Relaxed structures from a DFT study of an interstitial O2 molecule in amorphous Ga-Zn oxide (Ga:Zn = 5:1)

They can include metastable forms and reference structures, such as a clean host or a free molecule. Learned potentials proposed many of the starting structures, and made any amorphous part.

A periodic cell (Ga60O104Zn12, net moment 2 μB), relaxed in r2SCAN:
176
Lattice="12.7802 0 0 0 12.7802 0 0 0 12.7802" pbc="T T T"
O 3.009 11.313 0.015
O 0.554 5.531 0.147
O 9.977 12.53 0.094
Ga 9.285 10.741 0.274
O 0.733 2.581 0.369
Ga 5.097 8.501 0.439
O 0.302 9.836 0.408
O 3.121 1.425 0.515
Ga 0.498 7.986 0.456
Zn 8.302 7.315 0.634
O 5.822 12.719 0.589
O 10.757 4.381 0.729
Ga 1.236 11.319 0.733
O 6.906 4.125 0.822
Ga 11.773 2.802 0.917
O 2.776 4.762 0.935
Ga 4.027 12.673 0.884
O 9.47 9.059 0.979
O 8.472 1.591 1.166
O 4.564 6.966 1.221
Ga 5.77 5.523 1.335
O 1.995 7.684 1.446
Zn 2.355 2.994 1.543
O 11.982 7.283 1.609
O 8.249 11.656 1.789
Ga 9.668 0.265 2.018
O 11.227 1.418 2.033
Ga 7.62 2.983 2.033
O 5.293 9.471 2.035
Ga 3.156 6.143 2.101
Ga 6.748 0.088 2.17
O 7.099 6.577 2.221
Ga 10.46 8.195 2.212
O 1.165 12.365 2.227
Ga 11.34 5.505 2.284
O 9.666 6.493 2.313
O 12.387 3.901 2.494
O 10.903 11.621 2.531
O 3.94 12.207 2.644
O 6.309 1.855 2.747
O 4.632 5.046 2.791
Ga 12.305 0.023 2.895
O 8.726 3.977 3.113
Ga 4.22 10.457 3.146
Zn 6.21 8.084 3.233
Ga 1.703 8.292 3.159
O 2.18 2.397 3.423
Ga 8.301 5.796 3.491
O 2.531 9.871 3.515
Zn 7.916 10.668 3.54
Zn 2.489 0.364 3.599
O 9.098 0.969 3.711
O 2.285 6.583 3.699
O 6.598 12.06 3.823
Zn 9.922 2.675 3.888
Ga 0.241 2.932 3.923
O 10.522 8.914 3.915
O 7.784 8.876 4.018
O 11.598 6.009 4.146
O 0.351 8.78 4.246
Ga 10.797 10.761 4.197
O 12.629 1.187 4.28
Ga 5.678 1.938 4.489
Ga 5.097 5.322 4.565
O 5.035 7.255 4.577
O 12.366 11.488 4.72
O 4.675 3.423 4.815
O 6.914 5.155 4.855
O 4.898 10.201 4.872
O 4.538 0.584 5.041
Ga 2.836 3.288 5.029
Ga 11.903 7.669 4.972
O 9.248 11.225 5.017
O 11.224 3.365 5.064
O 1.094 4.124 5.088
O 8.967 6.636 5.125
Zn 1.274 10.427 5.06
Ga 8.572 0.304 5.368
Ga 8.991 8.513 5.399
O 1.885 12.423 5.385
Ga 2.079 6.394 5.512
Ga 5.609 11.849 5.496
O 7.191 1.923 5.551
Ga 12.211 4.973 5.628
Ga 4.49 8.56 5.75
Ga 0.054 0.176 5.902
O 3.441 5.204 5.987
O 0.353 6.564 6.112
O 2.681 8.065 6.126
Ga 7.947 5.698 6.321
O 10.784 8.3 6.331
O 2.75 2.143 6.446
O 7.239 12.179 6.414
Ga 3.221 0.325 6.522
O 9.882 1.042 6.501
Ga 11.011 2.644 6.833
O 12.728 1.834 6.86
O 8.1 9.186 6.945
Ga 7.149 2.935 7.047
O 1.06 10.166 7.076
O 4.523 11.92 7.128
O 8.544 4.186 7.176
O 11.607 4.439 7.333
O 5.018 8.732 7.412
O 11.852 12.184 7.375
Ga 7.962 10.938 7.527
O 5.716 4.05 7.607
Ga 3.915 4.578 7.699
O 7.189 6.691 7.684
Ga 1.821 8.619 7.672
Ga 1.438 2.164 7.89
O 2.06 0.384 8.095
Ga 11.262 8.088 8.094
Ga 6.652 8.523 8.123
Ga 10.392 0.277 8.238
Ga 12.539 10.764 8.257
O 2.473 3.713 8.408
O 0.284 7.899 8.506
O 7.654 2.139 8.611
O 10.41 2.235 8.612
O 9.213 11.647 8.693
Ga 6.27 5.519 8.78
O 6.613 10.499 8.759
Ga 5.094 11.55 8.84
O 4.481 5.867 8.937
O 10.452 6.683 8.942
O 11.109 9.723 8.921
Ga 11.592 5.245 8.98
Zn 8.886 3.619 9.193
O 2.652 8.184 9.252
O 0.452 2.615 9.636
O 0.537 5.477 9.615
Ga 2.063 12.186 9.628
O 3.493 10.998 9.692
O 5.294 0.353 9.794
O 8.46 8.739 9.838
O 5.936 7.956 9.867
O 0.66 11.018 9.863
O 11.298 0.356 9.994
Ga 6.726 1.463 9.976
Ga 1.608 4.034 10.015
O 7.505 5.063 10.031
Ga 9.579 10.287 10.026
Zn 8.859 6.854 10.129
Ga 1.253 7.162 10.066
Ga 4.134 7.431 10.105
Ga 11.481 2.278 10.161
O 10.688 4.215 10.261
O 2.459 0.775 10.776
Zn 4.042 1.884 10.873
O 5.764 2.732 10.929
O 2.775 6.302 10.966
Ga 6.942 9.204 10.981
O 7.935 0.658 11.099
Zn 12.58 9.769 11.139
O 2.865 3.5 11.211
O 0.248 7.903 11.413
Ga 3.854 10.381 11.382
O 5.664 10.58 11.388
O 10.842 10.599 11.438
O 8.245 10.627 11.524
O 8.549 3.336 11.604
Ga 6.752 4.127 11.65
Ga 11.395 12.418 11.667
O 3.897 8.608 11.778
Zn 6.811 12.045 11.81
O 10.948 2.037 11.987
Ga 9.849 4.657 11.953
O 0.09 4.886 12.014
Ga 3.526 5.014 12.037
O 9.149 6.325 11.955
O 5.335 5.312 12.123
Ga 9.076 1.585 12.186
Ga 1.525 1.232 12.264
O 0.334 12.548 12.369
O 6.806 8.258 12.584

A periodic cell (Ga60O104Zn12, net moment 2 μB), relaxed in HSE06:
176
Lattice="12.7802 0 0 0 12.7802 0 0 0 12.7802" pbc="T T T"
O 3.014 11.322 0.009
O 9.984 12.52 0.097
O 0.529 5.518 0.164
Ga 9.289 10.745 0.286
O 0.725 2.588 0.351
Ga 5.094 8.496 0.444
O 0.312 9.842 0.397
O 3.1 1.408 0.537
Ga 0.489 8 0.465
Zn 8.3 7.334 0.62
O 5.816 12.71 0.613
O 10.762 4.38 0.723
Ga 1.24 11.325 0.717
O 6.888 4.116 0.825
Ga 11.771 2.799 0.916
O 2.784 4.761 0.927
Ga 4.021 12.672 0.898
O 9.477 9.067 0.993
O 8.496 1.606 1.169
O 4.553 6.958 1.202
Ga 5.765 5.522 1.332
Zn 2.347 2.996 1.535
O 1.977 7.679 1.457
O 11.97 7.283 1.605
O 8.253 11.673 1.794
Ga 9.673 0.277 2.023
O 11.25 1.388 1.996
Ga 7.612 2.979 2.024
O 5.274 9.457 2.042
Ga 3.153 6.14 2.092
Ga 6.743 0.077 2.188
O 7.096 6.581 2.209
Ga 10.455 8.187 2.223
O 1.154 12.339 2.226
Ga 11.331 5.501 2.288
O 9.665 6.489 2.323
O 12.362 3.888 2.501
O 10.897 11.625 2.547
O 3.922 12.19 2.649
O 6.327 1.842 2.761
O 4.632 5.062 2.787
Ga 12.3 0.022 2.878
O 8.693 3.984 3.117
Zn 6.212 8.086 3.242
Ga 1.707 8.282 3.17
Ga 4.218 10.449 3.159
O 2.162 2.389 3.417
Ga 8.286 5.803 3.488
O 2.538 9.849 3.54
Zn 7.929 10.672 3.55
Zn 2.467 0.354 3.592
O 9.102 0.975 3.722
O 2.294 6.577 3.698
O 6.581 12.032 3.818
Ga 0.223 2.917 3.921
O 10.524 8.912 3.919
Zn 9.846 2.709 3.962
O 7.791 8.876 4.022
O 11.593 5.997 4.152
O 0.347 8.758 4.244
Ga 10.806 10.754 4.199
O 12.619 1.171 4.272
Ga 5.679 1.945 4.497
Ga 5.083 5.326 4.559
O 5.028 7.257 4.58
O 12.368 11.473 4.735
O 4.658 3.424 4.787
O 6.897 5.17 4.854
O 4.895 10.2 4.881
O 4.552 0.585 5.047
Ga 2.825 3.272 5.016
Ga 11.904 7.653 4.974
O 9.261 11.227 5.014
O 11.217 3.355 5.079
O 1.085 4.104 5.079
O 8.947 6.633 5.123
Zn 1.267 10.413 5.066
Ga 8.594 0.291 5.376
Ga 8.99 8.504 5.402
O 1.885 12.424 5.389
Ga 2.086 6.394 5.509
Ga 5.612 11.849 5.498
O 7.185 1.932 5.564
Ga 12.218 4.961 5.628
Ga 4.483 8.56 5.749
Ga 0.056 0.167 5.894
O 3.439 5.201 5.985
O 0.361 6.548 6.099
O 2.68 8.056 6.136
Ga 7.926 5.702 6.318
O 10.784 8.276 6.33
O 2.756 2.138 6.437
O 7.253 12.17 6.401
Ga 3.226 0.323 6.516
O 9.887 1.038 6.511
O 12.742 1.826 6.849
Ga 11.035 2.635 6.845
O 8.101 9.185 6.945
Ga 7.145 2.938 7.059
O 1.056 10.152 7.082
O 4.529 11.926 7.125
O 8.525 4.197 7.174
O 11.618 4.436 7.337
O 5.016 8.72 7.405
O 11.865 12.191 7.383
Ga 7.965 10.935 7.526
O 5.712 4.052 7.609
Ga 3.917 4.588 7.694
O 7.182 6.693 7.686
Ga 1.82 8.611 7.677
Ga 1.449 2.157 7.876
O 2.077 0.39 8.096
Ga 11.275 8.084 8.09
Ga 6.644 8.527 8.116
Ga 10.4 0.271 8.241
Ga 12.544 10.766 8.257
O 2.484 3.703 8.396
O 0.292 7.88 8.504
O 7.654 2.153 8.622
O 10.419 2.229 8.609
O 6.607 10.505 8.737
O 9.221 11.638 8.689
Ga 6.27 5.518 8.779
Ga 5.097 11.566 8.839
O 4.484 5.873 8.931
O 10.473 6.682 8.946
O 11.12 9.719 8.911
Ga 11.606 5.241 8.983
Zn 8.887 3.633 9.186
O 2.651 8.186 9.254
O 0.447 2.617 9.618
O 0.548 5.471 9.623
Ga 2.066 12.196 9.628
O 3.499 11.019 9.699
O 5.29 0.387 9.753
O 5.937 7.973 9.864
O 8.467 8.754 9.851
O 0.669 11.024 9.855
O 11.292 0.358 10
Ga 6.73 1.469 9.983
Ga 1.612 4.02 9.993
O 7.497 5.061 10.032
Ga 9.588 10.289 10.027
Zn 8.883 6.871 10.132
Ga 1.264 7.156 10.073
Ga 4.14 7.444 10.097
Ga 11.482 2.276 10.156
O 10.685 4.217 10.256
O 2.451 0.786 10.775
Zn 4.039 1.897 10.819
O 5.768 2.732 10.931
O 2.795 6.322 10.971
Ga 6.94 9.221 10.977
O 7.929 0.67 11.115
Zn 12.588 9.767 11.132
O 2.872 3.516 11.191
O 5.677 10.613 11.347
O 0.263 7.901 11.42
Ga 3.872 10.401 11.38
O 10.851 10.601 11.424
O 8.254 10.632 11.539
O 8.546 3.347 11.616
Ga 6.748 4.126 11.649
Ga 11.393 12.418 11.668
O 3.92 8.635 11.775
Zn 6.83 12.048 11.845
O 10.939 2.042 11.976
Ga 9.848 4.658 11.952
O 0.087 4.912 12.022
Ga 3.529 5.021 12.032
O 9.155 6.326 11.954
O 5.337 5.305 12.126
Ga 9.078 1.598 12.188
Ga 1.526 1.232 12.268
O 0.335 12.552 12.364
O 6.801 8.284 12.581

A periodic cell (Ga60O104Zn12, charge -1, net moment 1 μB), relaxed in r2SCAN:
176
Lattice="12.7802 0 0 0 12.7802 0 0 0 12.7802" pbc="T T T"
O 0.659 2.745 0.148
O 0.536 9.915 0.095
O 9.956 12.498 0.071
Ga 9.326 10.714 0.22
Ga 0.532 8.037 0.334
Ga 5.091 8.528 0.372
O 5.815 0.034 0.57
O 3.013 1.482 0.556
O 12.28 6.042 0.58
Zn 8.323 7.359 0.592
Ga 1.277 11.42 0.62
O 6.926 4.166 0.789
Ga 11.741 2.699 0.862
O 10.415 4.042 0.902
O 2.621 4.869 0.869
Ga 4.017 12.773 0.86
O 9.475 9.058 0.986
O 8.468 1.595 1.133
O 4.593 7.007 1.202
Ga 5.744 5.534 1.299
O 2.037 7.74 1.318
Zn 2.211 3.106 1.489
O 8.21 11.664 1.752
O 11.291 1.259 1.915
O 12.332 8.166 1.95
Ga 9.669 0.241 1.977
Ga 7.663 3.027 1.982
Ga 3.083 6.257 2.019
O 5.237 9.515 1.963
Ga 6.759 0.137 2.147
O 7.122 6.608 2.166
O 9.791 6.552 2.218
Ga 10.543 8.289 2.241
O 1.149 12.348 2.181
Ga 11.22 5.269 2.25
O 12.383 3.777 2.438
O 10.842 11.54 2.531
O 3.909 12.197 2.594
O 6.338 1.911 2.72
O 4.551 5.078 2.715
Ga 12.286 12.696 2.872
Ga 1.289 8.299 2.977
Ga 4.019 10.398 3.022
O 8.7 4.034 3.136
Zn 6.138 8.108 3.151
O 2.133 2.39 3.359
Ga 8.301 5.86 3.429
O 2.322 9.831 3.355
Zn 2.467 0.373 3.53
Zn 7.876 10.666 3.475
O 2.096 6.62 3.577
O 9.086 0.963 3.672
O 6.636 12.132 3.824
Ga 0.204 2.847 3.888
Zn 9.751 2.69 4.02
O 7.684 8.894 4.009
O 10.432 8.908 3.998
O 11.589 5.944 4.076
O 12.547 1.129 4.245
Ga 10.751 10.75 4.232
Ga 5.663 1.969 4.446
Ga 5.03 5.346 4.487
O 4.949 7.28 4.487
O 0.361 8.704 4.515
O 4.638 3.442 4.743
O 12.356 11.451 4.67
O 6.847 5.207 4.785
O 4.749 10.232 4.751
O 4.517 0.613 4.981
Ga 2.797 3.306 4.958
O 1.027 4.037 5.05
Ga 11.83 7.59 5.02
Zn 1.277 10.391 5.033
O 9.189 11.219 5.017
O 11.161 3.341 5.059
O 8.934 6.642 5.058
Ga 8.498 0.279 5.321
O 1.865 12.427 5.329
Ga 2.017 6.479 5.39
Ga 8.941 8.523 5.361
Ga 5.547 11.839 5.403
O 7.175 1.955 5.517
Ga 12.2 4.914 5.598
Ga 4.441 8.591 5.67
Ga 0.035 0.153 5.854
O 3.363 5.224 5.882
O 0.321 6.476 6.103
O 2.677 8.054 6.127
Ga 7.886 5.705 6.249
O 2.735 2.166 6.387
O 10.701 8.195 6.372
O 7.163 12.178 6.391
Ga 3.2 0.344 6.457
O 9.818 1.029 6.454
O 12.702 1.809 6.822
Ga 10.985 2.621 6.819
O 8.067 9.19 6.914
Ga 7.118 2.954 7.028
O 4.475 11.904 7.044
O 8.493 4.219 7.138
O 1.076 10.189 7.068
O 11.595 4.408 7.33
O 5.016 8.847 7.306
O 11.797 12.157 7.287
Ga 7.922 10.942 7.486
O 5.655 4.053 7.561
Ga 3.851 4.626 7.61
O 7.114 6.702 7.601
Ga 1.791 8.616 7.645
Ga 1.422 2.182 7.822
O 2.062 0.413 8.04
Ga 11.243 8.057 8.113
Ga 6.608 8.528 8.057
Ga 10.354 0.256 8.181
Ga 12.531 10.787 8.206
O 2.429 3.744 8.357
O 0.273 7.833 8.447
O 7.641 2.172 8.589
O 10.372 2.201 8.566
O 9.192 11.623 8.646
Ga 6.221 5.528 8.719
O 6.595 10.511 8.746
O 4.434 5.92 8.838
Ga 5.078 11.571 8.752
O 11.131 9.719 8.901
Ga 11.58 5.214 8.982
O 10.446 6.657 8.983
Zn 8.859 3.631 9.226
O 2.611 8.211 9.232
O 5.263 0.416 9.643
O 0.444 2.573 9.588
O 3.5 11.029 9.646
Ga 2.077 12.225 9.578
O 0.492 5.434 9.697
O 5.905 7.987 9.801
O 8.471 8.729 9.819
O 0.658 11.089 9.786
O 11.285 0.317 9.918
Ga 6.723 1.457 9.943
Ga 1.575 4.003 9.993
O 7.448 5.107 9.99
Ga 1.221 7.138 10.044
Ga 9.584 10.284 9.994
Ga 11.463 2.244 10.094
Zn 8.843 6.837 10.149
Ga 4.101 7.467 10.06
O 10.669 4.152 10.225
O 2.494 0.808 10.731
Zn 4.059 1.925 10.716
O 5.78 2.738 10.898
O 2.773 6.33 10.924
Ga 6.933 9.23 10.918
Zn 12.607 9.818 11.024
O 7.919 0.648 11.072
O 2.87 3.503 11.157
O 0.179 7.929 11.315
Ga 3.864 10.436 11.345
O 5.676 10.615 11.374
O 10.842 10.614 11.405
O 8.55 3.362 11.527
O 8.248 10.623 11.493
Ga 6.754 4.155 11.617
Ga 11.377 12.466 11.636
O 3.9 8.653 11.714
O 10.919 1.951 11.91
Zn 6.839 12.04 11.859
Ga 9.959 4.654 11.994
Ga 3.463 5.033 12.019
O 9.109 6.266 11.961
Ga 9.037 1.627 12.143
O 5.285 5.283 12.118
Ga 1.519 1.345 12.172
O 11.939 5.553 12.183
O 0.33 12.662 12.304
O 6.804 8.272 12.52
O 3.061 11.421 12.723

A periodic cell (Ga60O104Zn12, charge -1, net moment 1 μB), relaxed in HSE06:
176
Lattice="12.7802 0 0 0 12.7802 0 0 0 12.7802" pbc="T T T"
O 0.543 9.922 0.09
O 9.97 12.484 0.082
O 0.655 2.73 0.154
Ga 9.338 10.713 0.22
Ga 0.539 8.054 0.336
Ga 5.087 8.521 0.377
O 5.809 0.023 0.593
O 3.008 1.469 0.56
O 12.276 6.037 0.58
Zn 8.322 7.376 0.584
Ga 1.278 11.426 0.611
O 6.912 4.155 0.793
Ga 11.737 2.696 0.863
O 10.427 4.048 0.888
O 2.633 4.866 0.865
Ga 4.013 12.768 0.872
O 9.487 9.064 0.995
O 8.482 1.604 1.133
O 4.585 6.994 1.178
Ga 5.741 5.531 1.297
O 2.031 7.736 1.323
Zn 2.212 3.103 1.481
O 8.212 11.678 1.756
O 11.289 1.255 1.911
O 12.334 8.176 1.943
Ga 9.665 0.246 1.981
Ga 7.657 3.02 1.979
Ga 3.082 6.256 2.012
O 5.213 9.496 1.971
Ga 6.754 0.127 2.164
Ga 11.219 5.264 2.249
O 9.8 6.549 2.226
O 7.123 6.607 2.158
Ga 10.55 8.284 2.247
O 1.131 12.333 2.177
O 12.363 3.766 2.445
O 10.836 11.55 2.548
O 3.884 12.181 2.595
O 6.352 1.899 2.734
O 4.553 5.093 2.713
Ga 12.277 12.698 2.869
Ga 1.289 8.293 2.979
Ga 4.012 10.39 3.035
O 8.69 4.034 3.128
Zn 6.142 8.107 3.162
O 2.125 2.388 3.357
Ga 8.297 5.858 3.422
O 2.32 9.817 3.367
Zn 2.444 0.364 3.527
Zn 7.889 10.674 3.489
O 2.102 6.618 3.574
O 9.077 0.966 3.682
O 6.61 12.103 3.815
Ga 0.204 2.84 3.884
Zn 9.723 2.703 4.046
O 7.691 8.896 4.01
O 10.431 8.91 4
O 11.585 5.933 4.081
O 12.551 1.123 4.242
Ga 10.757 10.746 4.235
Ga 5.663 1.973 4.455
Ga 5.025 5.346 4.481
O 4.948 7.279 4.494
O 0.352 8.686 4.51
O 4.627 3.443 4.719
O 12.354 11.448 4.679
O 6.838 5.21 4.78
O 4.739 10.229 4.76
O 4.524 0.614 4.983
Ga 2.793 3.295 4.954
O 1.025 4.025 5.043
Ga 11.833 7.571 5.024
Zn 1.262 10.379 5.034
O 9.201 11.224 5.017
O 11.155 3.332 5.072
O 8.916 6.638 5.053
Ga 8.516 0.275 5.332
O 1.863 12.429 5.336
Ga 2.021 6.473 5.384
Ga 8.94 8.513 5.358
Ga 5.545 11.839 5.404
O 7.163 1.959 5.534
Ga 12.203 4.901 5.598
Ga 4.431 8.588 5.669
Ga 0.04 0.151 5.852
O 3.361 5.218 5.881
O 0.328 6.46 6.091
O 2.674 8.043 6.13
Ga 7.868 5.707 6.244
O 2.743 2.165 6.385
O 10.701 8.169 6.37
O 7.175 12.166 6.374
Ga 3.204 0.345 6.453
O 9.824 1.026 6.463
O 12.714 1.806 6.817
Ga 11.005 2.616 6.829
O 8.069 9.187 6.91
Ga 7.109 2.956 7.04
O 4.484 11.917 7.044
O 8.47 4.229 7.138
O 1.066 10.17 7.069
O 11.604 4.407 7.334
O 5.013 8.833 7.299
O 11.811 12.165 7.296
Ga 7.925 10.937 7.48
O 5.646 4.054 7.564
Ga 3.849 4.634 7.61
O 7.105 6.703 7.598
Ga 1.786 8.603 7.644
Ga 1.431 2.179 7.816
O 2.076 0.42 8.042
Ga 6.6 8.531 8.048
Ga 11.252 8.052 8.108
Ga 10.361 0.253 8.184
Ga 12.535 10.787 8.204
O 2.432 3.74 8.353
O 0.277 7.812 8.444
O 7.636 2.185 8.601
O 10.378 2.198 8.563
O 9.2 11.614 8.638
Ga 6.22 5.526 8.713
O 6.59 10.516 8.72
O 4.437 5.924 8.834
Ga 5.082 11.586 8.753
O 11.138 9.714 8.888
Ga 11.59 5.211 8.987
O 10.46 6.656 8.984
Zn 8.849 3.649 9.221
O 2.608 8.211 9.228
O 5.266 0.436 9.622
O 0.435 2.577 9.577
Ga 2.08 12.234 9.577
O 0.496 5.431 9.713
O 3.507 11.049 9.652
O 5.906 8.003 9.796
O 8.475 8.743 9.83
O 0.665 11.095 9.776
O 11.277 0.322 9.923
Ga 6.726 1.46 9.951
Ga 1.572 3.993 9.983
O 7.436 5.103 9.989
Ga 1.23 7.134 10.049
Ga 4.105 7.481 10.05
Ga 9.589 10.287 9.99
Ga 11.458 2.245 10.092
O 10.665 4.154 10.225
Zn 8.862 6.854 10.152
O 2.483 0.821 10.726
Zn 4.054 1.937 10.696
O 5.783 2.733 10.908
O 2.791 6.349 10.925
Ga 6.93 9.244 10.916
Zn 12.613 9.823 11.023
O 7.916 0.661 11.087
O 2.87 3.52 11.147
O 0.201 7.935 11.319
Ga 3.882 10.454 11.344
O 5.689 10.644 11.338
O 10.846 10.62 11.39
O 8.547 3.375 11.535
O 8.256 10.627 11.504
Ga 6.747 4.154 11.616
Ga 11.372 12.472 11.636
O 3.92 8.678 11.71
O 10.911 1.95 11.905
Zn 6.857 12.043 11.89
Ga 9.954 4.659 11.989
Ga 3.465 5.043 12.014
O 9.112 6.272 11.96
Ga 9.035 1.646 12.145
O 5.285 5.271 12.121
Ga 1.519 1.338 12.177
O 11.95 5.559 12.201
O 0.329 12.661 12.298
O 6.799 8.295 12.519
O 3.062 11.431 12.716

A periodic cell (Ga60O104Zn12, charge -2), relaxed in r2SCAN:
176
Lattice="12.7802 0 0 0 12.7802 0 0 0 12.7802" pbc="T T T"
O 0.503 9.804 0.144
O 9.98 12.478 0.088
O 0.681 2.642 0.19
Ga 9.329 10.713 0.221
Ga 0.367 7.835 0.341
Ga 5.088 8.517 0.384
O 3.066 1.46 0.512
O 12.112 6.137 0.585
Zn 8.322 7.351 0.606
O 5.815 12.779 0.57
Ga 1.254 11.307 0.652
O 6.884 4.152 0.804
Ga 11.743 2.767 0.851
O 2.656 4.833 0.859
Ga 4.016 12.731 0.859
O 10.346 4.035 0.978
O 9.46 9.068 1.004
O 8.456 1.601 1.116
O 4.561 7.006 1.207
Ga 5.72 5.535 1.313
O 1.945 7.653 1.286
Zn 2.214 3.078 1.464
O 8.213 11.669 1.759
O 11.273 1.314 1.926
Ga 9.665 0.258 1.961
Ga 7.65 3.022 1.984
Ga 3.043 6.242 2.007
O 12.294 8.176 2.021
O 5.236 9.511 1.971
Ga 6.751 0.123 2.149
Ga 11.285 5.338 2.173
O 7.098 6.605 2.173
O 1.147 12.342 2.157
O 9.755 6.561 2.251
Ga 10.508 8.29 2.273
O 12.437 3.81 2.409
O 10.85 11.572 2.542
O 3.905 12.186 2.599
O 6.327 1.892 2.72
O 4.532 5.087 2.735
Ga 12.286 12.737 2.83
Ga 1.261 8.294 2.943
Ga 4.009 10.386 3.025
O 8.63 4.016 3.181
Zn 6.142 8.107 3.162
O 2.154 2.373 3.342
O 2.298 9.835 3.295
Ga 8.302 5.855 3.426
Zn 2.459 0.363 3.526
Zn 7.89 10.672 3.483
O 2.106 6.637 3.585
O 9.072 0.982 3.654
O 6.623 12.116 3.823
Zn 9.806 2.702 3.929
Ga 0.213 2.856 3.856
O 7.682 8.902 4.022
O 10.422 8.94 4.022
O 11.607 5.96 4.06
O 12.594 1.125 4.225
Ga 10.755 10.78 4.239
Ga 5.664 1.97 4.449
Ga 5.012 5.359 4.502
O 4.946 7.299 4.497
O 0.395 8.692 4.536
O 12.363 11.448 4.691
O 4.638 3.44 4.75
O 6.824 5.228 4.807
O 4.714 10.246 4.764
Ga 2.8 3.289 4.943
O 4.519 0.612 4.984
O 11.191 3.328 5.017
O 1.046 4.035 5.027
Ga 11.85 7.589 5.02
Zn 1.279 10.387 5.023
O 9.19 11.252 5.015
O 8.93 6.642 5.059
Ga 8.498 0.309 5.313
O 1.88 12.411 5.325
Ga 2.026 6.496 5.393
Ga 8.953 8.519 5.364
Ga 5.547 11.842 5.408
O 7.166 1.956 5.533
Ga 12.211 4.913 5.567
Ga 4.449 8.6 5.685
Ga 0.048 0.15 5.848
O 3.377 5.24 5.883
O 0.334 6.463 6.108
O 2.692 8.061 6.146
Ga 7.881 5.714 6.253
O 9.835 1.03 6.432
O 2.73 2.157 6.379
O 10.71 8.173 6.369
O 7.168 12.189 6.386
Ga 3.203 0.341 6.46
O 12.711 1.81 6.802
Ga 10.989 2.619 6.793
O 8.088 9.203 6.916
Ga 7.126 2.968 7.038
O 8.493 4.233 7.143
O 1.091 10.208 7.072
O 4.492 11.924 7.064
O 11.583 4.408 7.29
O 5.041 8.879 7.31
O 11.816 12.163 7.3
Ga 7.936 10.959 7.477
O 5.656 4.061 7.567
Ga 3.851 4.628 7.611
O 7.112 6.72 7.6
Ga 1.796 8.634 7.653
Ga 1.422 2.181 7.822
O 2.059 0.407 8.039
Ga 11.244 8.052 8.111
Ga 6.628 8.546 8.07
Ga 10.373 0.261 8.179
Ga 12.531 10.776 8.212
O 2.444 3.73 8.357
O 0.274 7.859 8.438
O 10.389 2.178 8.544
O 7.644 2.197 8.608
O 9.196 11.642 8.647
Ga 6.217 5.544 8.715
O 6.615 10.53 8.744
O 4.431 5.936 8.828
Ga 5.095 11.585 8.773
O 11.105 9.725 8.864
Ga 11.588 5.206 8.956
O 10.447 6.65 8.973
O 2.609 8.222 9.241
Zn 8.861 3.653 9.267
O 0.445 2.578 9.57
O 0.521 5.438 9.609
O 3.507 11.03 9.646
Ga 2.071 12.214 9.574
O 5.281 0.417 9.687
O 5.903 8 9.805
O 8.465 8.731 9.816
O 0.664 11.061 9.793
O 11.302 0.32 9.928
Ga 6.725 1.487 9.966
Ga 1.573 4.002 9.993
O 7.442 5.131 9.983
Ga 1.211 7.134 10.039
Ga 9.588 10.283 9.984
Ga 11.463 2.255 10.088
Ga 4.098 7.471 10.065
O 10.672 4.134 10.169
Zn 8.855 6.836 10.159
O 2.482 0.793 10.732
Zn 4.054 1.925 10.799
O 5.787 2.759 10.933
O 2.771 6.334 10.92
Ga 6.933 9.234 10.93
O 7.94 0.686 11.087
O 2.883 3.518 11.144
Zn 12.634 9.801 11.072
O 0.135 7.898 11.282
Ga 3.87 10.43 11.344
O 5.68 10.632 11.355
O 10.846 10.599 11.389
O 8.584 3.433 11.526
O 8.251 10.631 11.492
Ga 6.786 4.19 11.629
Ga 11.374 12.452 11.635
O 3.915 8.651 11.716
Zn 6.855 12.059 11.842
O 10.928 1.965 11.913
Ga 10.124 4.763 12.022
Ga 3.478 5.041 12.008
O 9.082 6.274 11.97
Ga 9.042 1.716 12.137
O 5.3 5.319 12.11
Ga 1.515 1.243 12.209
O 11.982 5.292 12.163
O 0.331 12.567 12.312
O 6.804 8.287 12.536
O 3.044 11.377 12.736
